Task: estimate the transition-state theory on ωB97M-V//r2SCAN+rVV10 result for the reaction F* + Hf(MeCp)2Me(OMe) → OMe* + Hf(MeCp)2MeF (Hf(MeCp)2Me(OMe) = methoxo(methyl)bis(methylcyclopentadienyl)hafnium) on amorphous SiO2 with 4.1 F per nm² (1.45 nm² cell, gas at 10 Pa) (remark: r2SCAN+rVV10 missed its lab check on sticking probabilities; a higher saddle may lie on the way; an unconfirmed saddle; from a constrained structure, not a true saddle; one patch of a glass that a learned potential made; the adsorbed molecule has a nearly broken bond; the slab has a lower form).
Answer: log10[k(250 °C)/s⁻¹] for the adsorbed precursor state reacting 6.6

Task: estimate the optB88-vdW//r2SCAN+rVV10 result for the reaction [C4H11O3P]* + Mo(cht)(CO)3 → [C4H11O3P]Mo(cht)(CO)2* + CO (Mo(cht)(CO)3 = tricarbonyl(cycloheptatriene)molybdenum) at a full inhibitor layer of butylphosphonic acid (bound by BuPO3H2 → PC4H10O3* + ½ H2; 5.4 per nm²) on bare W(110) slab (1.48 nm² supercell) (remark: not checked against measurements; from a constrained structure, not a true saddle).
Answer: transition-state energy referenced to the reactants at infinite separation 5.60 eV and reaction barrier from the adsorbed state 6.41 eV

Task: estimate the transition-state theory on optB88-vdW//r2SCAN+rVV10 result for the reaction O-H* + MoF6 → O-MoF5* + HF at a full inhibitor layer of bis(dimethylamino)dimethylsilane (bound by SiMe2(NMe2)2 + H* → SiC4H12N* + C2H7N; 1.8 per nm²) on OH-terminated amorphous Al$_{2}$O$_{3}$ (7.2 OH nm⁻²) (1.11 nm² surface unit cell, gas-phase pressure of 10 Pa) (remark: not checked against measurements; from a constrained structure, not a true saddle; one patch of a glass that a learned potential made; the slab has a lower form; the top may be a constrained point on the way into the layer; with estimated vibrations).
Answer: log10(r$_{net}$ / s⁻¹) per site at 250 °C, competing reactions neglected 0.2

Task: estimate the optB88-vdW//r2SCAN+rVV10 result for MoCl5 adsorbed on bare Cu(100) slab (1.01 nm² supercell) (remark: not checked against measurements).
Answer: adsorption energy of the intact molecule, negative when bound -3.24 eV

Task: estimate the transition-state theory on r2SCAN+rVV10 result for the reaction O-H* + HfCp(OMe)3 → O-Hf(OMe)3* + CpH (HfCp(OMe)3 = (cyclopentadienyl)trimethoxohafnium) at a full inhibitor layer of butanethiol (bound by BuSH + OH* → C4H9S* + H2O; 3.3 per nm²) on OH-terminated amorphous HfO$_{2}$ (6.7 OH nm⁻²) (1.19 nm² surface unit cell, gas-phase pressure of 10 Pa) (remark: not checked against measurements; one patch of a glass that a learned potential made; with estimated vibrations).
Answer: log10(r$_{net}$ / s⁻¹) per site at 150 °C, competing reactions neglected -15.9, log10(r$_{net}$ / s⁻¹) per site at 250 °C, competing reactions neglected -14.3 and log10(r$_{net}$ / s⁻¹) per site at 350 °C, competing reactions neglected -13.1

Task: estimate the rev-vdW-DF2//r2SCAN+rVV10 result for tricarbonyl(trimethylenemethane)ruthenium adsorbed on a full inhibitor layer of methanesulfonic acid (bound by MeSO3H → CH3SO3* + ½ H2; 5.6 per nm²), less one molecule per cell, on TiN (100), bare (1.78 nm² supercell) (remark: not checked against measurements; its electronic state is in doubt).
Answer: adsorption energy of the intact molecule, negative when bound -0.67 eV

Q: What does rev-vdW-DF2//r2SCAN+rVV10 give for the reaction Ru(EtCp)2 → C14H17Ru* + H* (by C-H scission, with the H going to the surface's O; Ru(EtCp)2 = bis(ethylcyclopentadienyl)ruthenium) at a full inhibitor layer of aniline (bound by aniline → C6H6N* + ½ H2; 4.0 per nm²), less one molecule per cell, on Ru(0001), with a quarter layer of O in hcp hollows (2×2) (1.76 nm² cell) (remark: not checked against measurements)?
A: The final-state energy with products adsorbed, relative to reactants at infinite separation is 0.27 eV.

Task: estimate the r2SCAN+rVV10 result for the reaction Ru(chd)(cymene·H)* + H2 → RuH(chd)* + cymene·H2 (with further changes of bonds) on amorphous WO3 with 4.1 OH per nm² (a model of tungsten's native oxide), carrying the product of O-H* + Ru(cymene)(chd) → O-Ru(chd)(cymene·H)* (1.46 nm² supercell) (remark: not checked against measurements; a lower path may exist; one patch of a glass that a learned potential made).
Answer: reaction barrier from the adsorbed state 1.08 eV and transition-state energy referenced to the reactants at infinite separation 1.02 eV

Task: estimate the transition-state theory on rev-vdW-DF2//r2SCAN+rVV10 result for the reaction [C4H12O3Si]* + Mo(CO)6 → [C4H12O3Si]Mo(CO)5* + CO at a full inhibitor layer of butyltrihydroxysilane (bound by Si(nBu)(OH)3 → SiC4H11O3* + ½ H2; 5.2 per nm²), less one molecule per cell, on bare Mo(110) slab (1.54 nm² surface unit cell, gas-phase pressure of 10 Pa) (remark: not checked against measurements; from a constrained structure, not a true saddle; the final products' energy is unknown; the reference layer relaxed to a lower form; with estimated vibrations).
Answer: log10(r$_{net}$ / s⁻¹) per site at 150 °C, competing reactions neglected -57.1, log10(r$_{net}$ / s⁻¹) per site at 250 °C, competing reactions neglected -46.8 and log10(r$_{net}$ / s⁻¹) per site at 350 °C, competing reactions neglected -39.9

Task: estimate the transition-state theory on ωB97M-V//r2SCAN+rVV10 result for the reaction Mo(CO)2(NO)* + H2 → MoH(CO)2(NO)* + H* (with that H on an atom that held the fragment) on hydroxylated monoclinic ZrO2(-111), with 4.5 bridging OH per nm², carrying the product of O-H* + Mo(MeCp)(CO)2(NO) → O-Mo(CO)2(NO)* + MeCpH (1.33 nm² cell, gas at 10 Pa) (remark: not checked against measurements; the product can fall back, so it assumes a further step that takes 1 s; the reference surface relaxed to a lower form).
Answer: log10(r$_{net}$ / s⁻¹) per site at 150 °C, competing reactions neglected -2.2, log10(r$_{net}$ / s⁻¹) per site at 250 °C, competing reactions neglected -1.4, log10(r$_{net}$ / s⁻¹) per site at 350 °C, competing reactions neglected -1.9 and log10(r$_{net}$ / s⁻¹) per site at 450 °C, competing reactions neglected -3.0

Q: What does HSE06-D3(BJ)//r2SCAN+rVV10 give for the reaction Si-H* + MoCl5 → Si-MoCl4* + HCl on OH- and H-passivated Si(100)-(2×1) with one of each on every dimer and the OH groups lined up on a single side of the row (1.18 nm² supercell) (remark: r2SCAN+rVV10 missed its lab check on barriers; a lower path may exist; its electronic state is in doubt)?
A: The transition-state energy referenced to the reactants at infinite separation is -0.40 eV.

Task: estimate the rev-vdW-DF2//r2SCAN+rVV10 result for bis(cyclopentadienyl)cobalt adsorbed on model Ru native oxide: disordered RuO$_{2}$ overlayer on Ru(0001), 3.8 OH per nm² (1.57 nm² supercell) (remark: not checked against measurements; crowded by its periodic images; its electronic state is in doubt; one patch of a glass that a learned potential made; the adsorbed molecule is an ion).
Answer: adsorption energy of the intact molecule, negative when bound -2.16 eV